Q: What does r2SCAN with HSE06 band edges give for a Ti interstitial (Ti<sub>i</sub>) in titanium tin oxide (Ti<sub>2</sub>SnO<sub>6</sub>) in P-31m, trigonal (remark: further charges may be stable)?
A: The (4+/3+) charge transition level below the CBM is 0.15 eV.

Q: What does r2SCAN with HSE06 band edges give for Nb substituting for Ti (Nb<sub>Ti</sub>) in ZnTiF<sub>6</sub> (zinc fluorotitanate) in R-3, rhombohedral (remark: further charges may be stable)?
A: The (+/0) charge transition level below the CBM is 1.02 eV.